Simulation summary

formula & space group & system & functional & remark & result \\
\hline
a free-standing (110) film of 8 cation layers cut from monoclinic (P21/c) HfO2 & - & at -3% biaxial strain, bare & r2SCAN+rVV10 & not checked against measurements & in-plane stress along the 5.09 Å cell edge in the bulk crystal at the same strain (tensile positive) -8.31 GPa; in-plane σ$_{bulk}$ perpendicular to the 5.09 Å cell edge at the same strain (σ > 0 in tension) -15.34 GPa; abs(σ$_{xy}$) of the bulk at equal strain (x ∥ 5.09 Å cell edge, xy = film plane) 0.80 GPa; tensile (+) or compressive (−) surface stress along the cell's 5.09 Å axis -3.92 N/m; τ$_{⊥}$ (surface stress normal to the 5.09 Å cell edge, tension positive) 0.69 N/m; absolute in-plane shear surface stress parallel to the 5.09 Å cell edge 0.67 N/m \\
InGaZnO4 & P2/m & Zn on Ga's site, with its cations ordered, net spin 1 μB at charge 0 and 0 μB at charge -1 & DD-r2SCAN + one-dimensional multiphonon theory with HSE06 coupling & the carrier changes its orbital on the way; from an extrapolated curve; other routes probably dominate; such values missed their lab check badly, and real capture can be far faster & direct MPE hole capture cross section at room temperature (initial charge -1) 1.1e-15 cm² \\
zinc-blende InP & F$\bar{4}$3m, #216 & tantalum substitutional on indium, defects of charge +2 at 1 × 10²⁰ cm⁻³, no scattering by free electrons or holes & HSE06 (partly with r2SCAN force constants) + T-matrix and Boltzmann transport & the same calculation in r2SCAN missed its lab check on dopants that give free carriers; from a small supercell, whose images affect the defect strongly & mean phonon-defect scattering rate at 0.5 THz (mass perturbation only) 0.016 ns⁻¹; mean phonon-defect scattering rate at 1 THz (mass perturbation only) 0.45 ns⁻¹; mean phonon-defect scattering rate at 1.5 THz (mass perturbation only) 8.9 ns⁻¹; mean phonon-defect scattering rate at 2 THz (mass perturbation only) 24 ns⁻¹; mean phonon-defect scattering rate at 3 THz (mass perturbation only) 12 ns⁻¹ \\
hcp Ru (11$\bar{2}$4)[1$\bar{1}$00] symmetrical tilt grain boundary containing N & - & interstitial solute, areal density 3.1 nm⁻² & LAK + Landauer transport & the same calculation in r2SCAN missed its lab check on pure metals' clean boundaries; may not be converged & RA_doped − RA_clean -0.137 fΩ m²; resistance-area product 0.611 fΩ m²; mean electron reflectivity 51.9 %; Landauer conductance per unit area 0.8494 ×10¹⁵ S/m² \\
nucleophilic attack by F⁻(aq) on the SiON model cluster Si(OSiH$_{3}$)$_{2}$(OH)-NHSiH$_{3}$ with rupture of the Si–N bond & - & 3 additional explicit water molecules, 1 M etchant, associative mechanism & r2SCAN-D4/SMD//B3LYP-D4 & this method missed its lab check; ωB97M-V's Si-N barriers are far below those from measured etch rates & overall free-energy barrier ΔG‡ (25 °C, largest climb from the reactants or any earlier minimum) 50.1 kJ mol⁻¹; log10 of the reaction rate per bond in 1/s from the Eyring equation at 25 °C with 1 M etchant 4.0 \\
perovskite-type SrTiO$_{3}$ co-doped on the Sr sublattice with 1 La and 1 Li per 4 formula units & - & space group Cm, lowest-energy configuration sampled, fully relaxed at zero pressure & r2SCAN+rVV10 & not checked against measurements & calculated E$_{g}$ 2.7 eV \\
H-covered Si(001) 2×1 with one Sn atom bonded to the first atom as its dimer partner & - & reaction H* + H* → H2(g) (recombinative desorption) at neighbouring atoms of two dimers in one row (Si-H and Si-H), 2.36 nm² slab cell & r2SCAN+rVV10 & not checked against measurements & energy of reaction to the separated products 2.32 eV; surface reaction energy excluding product desorption 2.27 eV; E$_{des}$ of the gaseous product 0.04 eV \\
monoclinic ZrO$_{2}$ & P2$_{1}$/c, #14 & tantalum substitutional on zirconium, charge +1, atom: O with 1 Ta at 1.94 Å and 2 Zr at 2.15 to 2.23 Å, 1.9 Å from the defect & r2SCAN ΔSCF & such values missed their lab check & O 1s BE shift referenced to the same crystallographic site in the pristine host 0.63 eV; O 1s core-level binding energy shift relative to the average over O sites in the perfect crystal 0.41 eV; O 1s BE shift due to initial-state effects, relative to the same lattice site in the pristine bulk 0.69 eV; core-hole screening component of the oxygen 1s XPS chemical shift vs. the same crystallographic site in the defect-free crystal -0.06 eV \\
gas-phase dissociative electron attachment e⁻ + Zn(acac) → Zn + acac⁻ & - & acac: acetylacetonato & r2SCAN-D4//ωB97X-D3(BJ) & not checked against measurements & thermochemical threshold at 0 K -0.84 eV \\
Ta(C$_{2}$H$_{5}$)I$_{4}$_ads → Ta(C$_{2}$H$_{4}$)I$_{4}$_ads + H_ads on aluminum-terminated Al$_{3}$Ta(110) & - & - & harmonic transition-state theory on RPBE//rev-vdW-DF2 & a lower minimum than the products' lies just after the saddle & log10 of the site-normalized backward rate constant in s⁻¹ at unit coverages, 300 °C 5.4 \\
the reaction Ni(CH3C(O)CHC(CH2)O)* → Ni* + CH3C(O)CHC(CH2)O* on Ni(111) & - & - & harmonic transition-state theory on r2SCAN+rVV10//rev-vdW-DF2 & the same calculation in rev-vdW-DF2 missed its lab check on barriers & log10(k$_{f}$/s⁻¹) at 200 °C 3.2; log10(k$_{f}$/s⁻¹) at 300 °C 4.9; log10(k$_{f}$/s⁻¹) at 400 °C 6.1; log10 of the site-normalized backward rate constant in s⁻¹ at unit coverages, 300 °C 10.3 \\
gas-phase electron–MoF$_{2}$Cl$_{3}$ collision process yielding the MoFCl$_{3}$⁺ fragment ion, a neutral F atom and 2 free electrons & - & - & B2GP-PLYP-D3(BJ)//ωB97X-D3(BJ) & not checked against measurements & thermochemical threshold at 0 K 12.35 eV \\